When P on the Si site (P$_\text{Si}$) in CaMg$_{3}$SiN$_{4}$ (I4$_{1}$/a, No. 88) (in the growth environment that most promotes this defect) is calculated with r²SCAN with HSE06 band edges, the formation energy E$_{f}$ of the defect with charge +1 for a Fermi level at the top of the valence band is -2.10 eV, the formation energy E$_{f}$ of the defect with charge 0 for a Fermi level at the top of the valence band is 1.40 eV and the formation energy E$_{f}$ of the defect with charge -1 for a Fermi level at the top of the valence band is 5.19 eV.
We ran r²SCAN with HSE06 band edges on a N antisite on the B site (N$_\text{B}$) in c-boron nitride and found that its photoluminescence linewidth at room temperature for recombination of a valence-band hole with the defect in charge state 0 is 0.74 eV.
We ran r²SCAN with HSE06 band edges on an O vacancy defect (v$_\text{O}$) in Ca$_{2}$PtSnO$_{6}$ (P2$_{1}$/c, No. 14) (4e (0.14, 0.2, 0.45), under optimal growth conditions for forming this defect) and found that its formation energy E$_{f}$ of the defect with charge +2 for a Fermi level at the top of the valence band is 0.65 eV, its formation energy E$_{f}$ of the defect with charge +1 for a Fermi level at the top of the valence band is 1.09 eV, its formation energy E$_{f}$ of the defect with charge 0 for a Fermi level at the top of the valence band is 2.20 eV, its formation energy E$_{f}$ of the defect with charge -1 for a Fermi level at the top of the valence band is 4.66 eV and its formation energy E$_{f}$ of the defect with charge -2 for a Fermi level at the top of the valence band is 7.43 eV.
When Mg on Al's site in Ag2InAlTe4 (I-4) (in the growth that favours it most) is calculated with r²SCAN+rVV10 with HSE06 band edges, the formation energy E$_{f}$ of the defect with charge 0 for a Fermi level at the top of the valence band is 0.93 eV and the formation energy E$_{f}$ of the defect with charge -1 for a Fermi level at the top of the valence band is 0.97 eV.
We ran r²SCAN+rVV10 with HSE06 band edges on a Se vacancy defect (v$_\text{Se}$) in CsAs$_{2}$Se$_{3}$ (Pnma, No. 62) (8d: 0.12, 0.51, 0.34) (remark: further charges may be stable) and found that its unpaired electron number in the q = +2 state is 0.00, its unpaired electron number in the q = +1 state is 1, its unpaired electron number in the q = 0 state is 0.00 and its unpaired electron number in the q = -2 state is 0.00.
We ran r2SCAN meta-GGA on a (100) slab of Sr$_{2}$Bi$_{2}$O$_{5}$ (Pnma, No. 62) (terminated by O over Bi) and found that its E$_{surf}$ is 0.2 J m⁻².
When Cl on O's site in Ba2Si3O8 (P21/c) (site 4e at 0.23 0.23 0.48) is calculated with r²SCAN with HSE06 band edges, the zero-phonon line energy E$_{ZPL}$ for capture of a hole by the defect with charge -1 is 4.35 eV, the Franck–Condon relaxation energy on hole trapping by the -1 charge state is 2.24 eV, the vertical emission energy for radiative hole capture by the -1 state is 2.11 eV and the photoluminescence linewidth at room temperature for recombination of a valence-band hole with the defect in charge state -1 is 0.92 eV.
When Pm on the In site (Pm$_\text{In}$) in indium antimonate (P2$_{1}$/c, No. 14) is calculated with r²SCAN with HSE06 band edges (remark: 4f levels left out), the transition level ε(+/0) measured from the VBM is 0.56 eV and the transition level ε(+/0) measured down from the CBM is 2.17 eV.
We ran r2SCAN meta-GGA on the (013) surface of MnAlGe (Pnma) (ending in MnAlGe over MnAlGe) and found that its work function Φ is 4.3 eV.
When MgSc2S4 (Fd-3m) is calculated with r2SCAN meta-GGA, the E$_{form}$ is -2.1 eV per atom.
When a native Ba interstitial (Ba$_\text{i}$) in Ba$_{4}$TiSb$_{4}$ (P4$_{2}$/nmc, No. 137) is calculated with r²SCAN+rVV10 with HSE06 band edges (remark: further charges may be stable), the unpaired electron number in the q = +2 state is 0.00 and the unpaired electron number in the q = +1 state is 1.
We ran r2SCAN meta-GGA on a dilute Al solute in Cu2HgSnS4 (I-42m) (remark: it replaces Sn) and found that its dissolution enthalpy under solute-saturated conditions is 0.28 eV and its volume change ΔV is -12.4 Å³ per solute atom.
We ran r²SCAN+rVV10 with HSE06 band edges on a native As interstitial (As$_\text{i}$) in CuAu-I ordered In$_{0.5}$Ga$_{0.5}$As (in the growth environment that most promotes this defect) and found that its formation energy (E$_{F}$ = E$_{g}$/2) is 2.47 eV.
In experiments on Sc2O3 (Ia-3), the band gap is 5.7 eV. When B-type Sc2O3 (C2/m) is calculated with r2SCAN meta-GGA, the calculated minimum direct band gap is 4.31 eV.
We ran r2SCAN meta-GGA on a (2$\bar{1}$$\bar{1}$2) slab of Zr$_{6}$CN (P$\bar{3}$1c, No. 163) (terminated by half a layer of C over 2 Zr) and found that its E$_{surf}$ is 1.9 J m⁻².
We ran r2SCAN meta-GGA on a neutral V vacancy in V5Si3 (P63/mcm) (site 4d at 1/3 2/3 0, V-rich) and found that its energy of formation is 2.3 eV.